{"formula": "α-cristobalite SiO2(101) surface with a single-silanol density of 4.9 nm⁻²", "case": "reaction O-SnMe(NMe2)2* + O3 → O-Sn(NMe2)2(OOOMe)* (oxidant's insertion; following O-H* + SnMe(NMe2)3 → O-SnMe(NMe2)2* + HNMe2; the grafted Sn is bonded to one O of the surface), 1.63 nm² slab cell", "xc": "r2SCAN+rVV10", "remark": "a structure isn't fully relaxed; its electronic state is in doubt", "TS distance between the Sn and O atoms that become bonded [Å]": 2.20, "TS distance between the C and O atoms that become bonded [Å]": 2.71, "TS bond length of the Sn–C bond that is cleaved [Å]": 2.45, "lower-bound estimate of the transition structure's imaginary frequency [1/cm]": 215}
{"formula": "TiO2(101) (anatase), bare", "case": "reaction Sn(NMe2)4 → Sn(NMe2)3* + NMe2* (dissociative adsorption), periodic cell with a 1.16 nm² cross section", "xc": "r2SCAN+rVV10", "remark": "crowded by its periodic images", "saddle-point distance R(Sn···O) of the bond formed in the reaction [Å]": 2.01, "saddle-point distance R(N···Ti) of the bond formed in the reaction [Å]": 2.02, "TS bond length of the scissile Sn-N bond [Å]": 2.81}